Simulation summary

r²SCAN+rVV10 run on MgO(100) (bare), gain peak (mostly the symmetric C-H stretch of CH3 bonded to Si) in the infrared difference spectrum (after less before, reacting groups only, field normal to the surface, 20 cm-1 line width) of the step SiMe3(NMe2) → SiMe3* + NMe2*, 1.4 nm² cell (remark: not checked against measurements; the product may have lower forms) finished: height-matched single-line IR intensity gained per simulation cell = 1.6 km/mol
GGA-PBEsol run on Re transport along the Σ11 (113)/[1-10] symmetric tilt grain boundary in face-centred cubic Ir (remark: the same calculation in r2SCAN missed its lab check) finished: activation energy for diffusion along [1-10] (including any defect formation energy) = 3.31 eV, activation energy for diffusion along [33-2] (including any defect formation energy) = 4.89 eV
HSE run on monoclinic zirconia (space group P21/c), Be at the Zr position (Be_Zr), net spin 0 μB at charge 0 and 1 μB at charge -1, in a metastable form at charge 0 (remark: it has rearranged away from the named sites; the same atoms are lower as another defect; one charge is never the lowest (negative U)) finished: configuration-coordinate difference ΔQ between the q = 0 and q = -1 equilibrium geometries = 3.98 amu^½ Å, largest atom displacement on changing charge state, 0/-1 = 0.53 Å
r²SCAN+rVV10 on rescaled r²SCAN geometries run on vanadium nitride (space group P-6m2), fluorine trapped by the nitrogen vacancy (remark: not checked against measurements) finished: log10 of the vacancy-to-host-atom ratio at which half of the fluorine is trapped at 100 °C = -78.2, log10 of the vacancy-to-host-atom ratio at which half of the fluorine is trapped at 400 °C = -43.7, log10 of the vacancy-to-host-atom ratio at which half of the fluorine is trapped at 800 °C = -27.8
r²SCAN+rVV10 run on densified SiO2 glass, reaction Si-O + H2 → Si-H + H-O of one molecule with one Si-O bond, at one 1.65 Å bond picked for a low transition state, with the attacked Si bonded to 4 O, and the leaving O to 2 Si at an angle of 123° to the bond, at the transition state (remark: the glass is a bond-switching model) finished: imaginary frequency ωi of the unstable mode in an otherwise rigid glass = 1127 1/cm, Si–O distance for the scissile bond (attacked to departing atom) = 1.88 Å, r(Si_attacked–H_mol) for the molecule's attacking atom = 1.66 Å, r(attacking H···transferred H) = 1.00 Å, O(leaving)–H(transferred) distance = 1.24 Å
PBEsol at r²SCAN's lattice run on C-type yttrium oxide, Si-vacancy pair (Si_Y–V_O), charge +2, C1 symmetry, local vibrational mode: the 3rd highest of 4, mainly a stretch of O-Si (remark: its lab check passed, but had no case like this) finished: harmonic wavenumber = 732 1/cm
r²SCAN run on diamond cubic silicon (space group Fd-3m), Te-C pair (Te_Si–C_i), net spin 1 μB at charge +1 and 0 μB at charge 0 (remark: this method missed its lab check) finished: ε(+/0) − Ev = 0.36 eV, Ec − ε(+/0) = 0.42 eV
HISS run on C on O's site with added H near the interface of amorphous HfO2 on amorphous In3GaZn2O8, 6.4 Å into the amorphous In3GaZn2O8 from interface 2 (remark: one site in one model; includes a wider rearrangement of the stack; the passivant doesn't stay bonded at the defect; not checked against measurements) finished: reaction energy of passivation with H2 as the atomic reservoir, EF at midgap of amorphous In3GaZn2O8 (negative if exothermic) = -2.34 eV